Formula & Symmetry & System & Theory & Remark & Result \\
\hline
reaction Ir(cyclo[CH2CHCHCHCHCH])(MeCp)* → Ir(MeCp)* + cyclo[CH2CHCHCHCHCH]* on Ir(211) & - & - & optB88-vdW//rev-vdW-DF2 & this method puts whole depositions too far uphill; a pose with a barely broken bond is lower & reaction energy (each species adsorbed separately) -0.75 eV \\
wurtzite AlN with Mg on 25% of the cation sites and Ta on 12.5% of the cation sites & - & (0001) film at -2% biaxial strain, one quasi-random Al30Mg12Ta6N48 cell, single domain & r²SCAN & not checked against measurements & piezoelectric constant e33 1.41 C/m²; piezoelectric constant e31 -0.64 C/m²; piezoelectric constant e15 -0.41 C/m²; piezoelectric constant e31,f of a clamped film -1.18 C/m² \\
fourth transition state in the aqueous cleavage of the In-As bond of In(OH)2(H2O)-AsH2 (a cluster model of InAs) by water (helped by NH3) & - & 3 further explicit waters, etchant at 1 mol/L, a path on which the metal first binds the new group; at this point: In-As breaks & B3LYP-D4/C-PCM & - & In-As distance (bond to the leaving group) 3.457 Å; magnitude of the imaginary frequency 41 cm-1 \\
the reaction Al(CH3)2ClI* → Al(CH3)2Cl* + I* on Al-terminated Al3Ti(110) & - & - & r2SCAN+rVV10//rev-vdW-DF2 & the same calculation in rev-vdW-DF2 missed its lab check & activation barrier from the adsorbed reactant 0.52 eV \\
P21/c Hf$_{0.5}$Zr$_{0.5}$O$_2$ co-doped with 6.25% Al and 3.12% Ce on the cation sublattice, charge-compensated by vacancies on 1.56% of O sites & - & unstressed, disorder represented by a single Zr$_{15}$Hf$_{14}$Al$_2$CeO$_{63}$ quasirandom cell & r2SCAN+rVV10 & - & effective coordination number of Al 5.3; mean bond length of Al 1.934 Å; effective coordination number of Hf 6.6; mean bond length of Hf 2.124 Å; effective coordination number of Zr 6.6; mean bond length of Zr 2.135 Å \\
step in which adsorbed MoO$_2$Cl$_2$ and adsorbed SiCl$_3$ react to give adsorbed MoO$_2$Cl and adsorbed SiCl$_4$ on Si-terminated tetragonal MoSi$_2$(112) & - & - & rev-vdW-DF2 & this method missed its lab check; further bonds break past the saddle & activation barrier from the separately adsorbed reactants 1.56 eV \\
hexagonal Zr$_5$AlSn$_3$ & #193 & r2SCAN-relaxed structure & PBEsol + Boltzmann transport with a constant mean free path & the same calculation in r2SCAN missed its lab check; so anisotropic that a polycrystal's value can lie far from the mean & apparent carrier density from the size of the mean Hall coefficient at 295 K 2.07 ×10²² cm⁻³; Hall mobility at 295 K per nm of mean free path 1.38 cm²/(V s) \\
Si-Si bond cleavage in SiHF$_2$-SiH$_3$ (a cluster model of silicon) by HF in aqueous solution & - & microsolvated by 3 extra waters, 1 mol/L etchant, associative route & LC-ωPBE-D3(BJ)/SMD//B3LYP-D4 & this method missed its lab check; the change with temperature is unreliable & log10 of the Eyring rate per bond in s⁻¹ (80 °C, 1 mol/L of etchant) -2.2 \\